DFT results

compound & space group & system & functional & remark & surface formation energy [J/m2] \\
\hline
Zr3NbBi (100) surface & C2/m, monoclinic & d_slab = 10.9 Å & r2SCAN+SOC & doubtful: it includes the strain energy of another functional's geometry & 1.65 \\
Ag2CuSnTe4 (100) surface & I-42m, tetragonal & d_slab = 12.2 Å & HISS & doubtful: it includes the strain energy of another functional's geometry & 0.45 \\